{"formula": "Mn2VI6", "sg": "Pnnm, orthorhombic", "xc": "r²SCAN+U+rVV10", "elastic shear modulus [GPa]": 17, "elastic modulus [GPa]": 43}
{"formula": "NiBeSi", "sg": "Pnma, orthorhombic", "xc": "r²SCAN", "elastic shear modulus [GPa]": 97, "elastic modulus [GPa]": 247}
{"formula": "MnNi6Be3Si2", "sg": "P4/nmm, tetragonal", "xc": "r²SCAN", "elastic shear modulus [GPa]": 76, "elastic modulus [GPa]": 202}
{"formula": "InV3O8", "sg": "C2/c", "xc": "r²SCAN+U", "elastic shear modulus [GPa]": 51, "elastic modulus [GPa]": 130}
{"formula": "Mn3Cu2", "sg": "I4/mmm, tetragonal", "xc": "r²SCAN", "elastic shear modulus [GPa]": 49, "elastic modulus [GPa]": 129}
{"formula": "LiZnIn3Bi4", "sg": "R3m, rhombohedral", "xc": "r²SCAN+rVV10", "elastic shear modulus [GPa]": 18, "elastic modulus [GPa]": 46}
{"formula": "Cu3FeRh4O9", "sg": "P1, triclinic", "xc": "r²SCAN+U", "elastic shear modulus [GPa]": 31, "elastic modulus [GPa]": 86}
{"formula": "Hf2MnIr", "sg": "Fm-3m, cubic", "xc": "r²SCAN", "elastic shear modulus [GPa]": 104, "elastic modulus [GPa]": 265}
{"formula": "SrPtZn4", "sg": "P-6m2, hexagonal", "xc": "r²SCAN", "elastic shear modulus [GPa]": 28, "elastic modulus [GPa]": 75}
{"formula": "FeMoCl6", "sg": "P-62m", "xc": "r²SCAN+U+rVV10", "elastic shear modulus [GPa]": 6, "elastic modulus [GPa]": 17}
{"formula": "VO2F", "sg": "Cc, monoclinic", "xc": "r²SCAN", "elastic shear modulus [GPa]": 43, "elastic modulus [GPa]": 87}
{"formula": "Zr2Fe3Al", "sg": "P63/mmc, hexagonal", "xc": "GGA-PBEsol", "elastic shear modulus [GPa]": 83, "elastic modulus [GPa]": 213}
{"formula": "Sc2Mn3Co", "sg": "P63/mmc, hexagonal", "xc": "GGA-PBEsol", "elastic shear modulus [GPa]": 68, "elastic modulus [GPa]": 182}
{"formula": "Hf7Fe6Ge6H8", "sg": "I4/mmm", "xc": "r²SCAN", "elastic shear modulus [GPa]": 69, "elastic modulus [GPa]": 180}
{"formula": "ScTa2Os5B2", "sg": "P4/mbm", "xc": "r²SCAN", "elastic shear modulus [GPa]": 155, "elastic modulus [GPa]": 396}
{"formula": "Y4MgFe", "sg": "F-43m, cubic", "xc": "r²SCAN", "elastic shear modulus [GPa]": 17, "elastic modulus [GPa]": 44}
{"formula": "CsW4O12", "sg": "Im-3m, cubic", "xc": "r²SCAN", "elastic shear modulus [GPa]": 141, "elastic modulus [GPa]": 353}
{"formula": "Mg5VO6", "sg": "C2/m, monoclinic", "xc": "r²SCAN+U", "elastic shear modulus [GPa]": 129, "elastic modulus [GPa]": 309}
{"formula": "CsFe2P4", "sg": "I4/mmm, tetragonal", "xc": "GGA-PBEsol", "elastic shear modulus [GPa]": 61, "elastic modulus [GPa]": 151}
{"formula": "Ti3ZnC2", "sg": "P63/mmc", "xc": "r²SCAN", "elastic shear modulus [GPa]": 99.6, "elastic modulus [GPa]": 246}
{"formula": "Lu3Sc2Al3O12", "sg": "Ia-3d, cubic", "xc": "r²SCAN", "elastic shear modulus [GPa]": 92, "elastic modulus [GPa]": 235}
{"formula": "Sc4C3", "sg": "I-43d, cubic", "xc": "r²SCAN", "elastic shear modulus [GPa]": 70, "elastic modulus [GPa]": 176}
{"formula": "MgSe", "sg": "Pm-3n", "xc": "r²SCAN+rVV10", "elastic shear modulus [GPa]": 9, "elastic modulus [GPa]": 26}
{"formula": "Ti3VB4", "sg": "Pm", "xc": "GGA-PBEsol", "elastic shear modulus [GPa]": 209.6, "elastic modulus [GPa]": 484}